| crystal | space group | case | functional | d_max from Pb to its first coordination shell [Å] | strain perpendicular to the (001) plane [%] |
|---|---|---|---|---|---|
| ordered CsPbCl₁.₅I₀.₅Br | Pmm2, orthorhombic | (001) biaxial strain, ε = -1% | PBEsol | 3.063 | 0.459 |